Crystal & Symmetry & Theory & Remark & Result \\
\hline
B$_2$CPt$_2$Sr & I4/mmm & r2SCAN & - & lattice parameter along the a axis 3.911 Å; c-axis lattice parameter 10.55 Å; mass per unit volume 10.52 g/cm³; average nearest-neighbor distance ⟨d$_{NN}$⟩ 1.955 Å \\
As$_3$O$_6$TlZn & R3 & r2SCAN & doubtful & harmonic average of the effective mass of holes over crystal directions 1.151 m_e \\